When Ge3S2Se2Te2 (P3m1) is calculated with r²SCAN (remark: doubtful: it includes the strain energy of another functional's geometry), the formation energy is -0.1 eV/atom.
When Na2AlGaS3Te (P1) is calculated with vdW-DF3-opt2, the volume per atom is 25 A^3/atom.